Computed values

LiPt2Bi3 (space group P-4m2); r2SCAN with spin-orbit coupling; average spin splitting at the Fermi level (r2SCAN) 163 meV
Bi1 Hg2 Pb1 Sr2 (space group P3m1); r2SCAN with spin-orbit coupling; average spin splitting at the Fermi level (r2SCAN) 225 meV
Pd1 Po1 Sb1 (space group P2_13); r2SCAN with spin-orbit coupling; average spin splitting at the Fermi level (r2SCAN) 100 meV
TlPbSb (space group P-6m2); r2SCAN with spin-orbit coupling; average spin splitting at the Fermi level (r2SCAN) 162 meV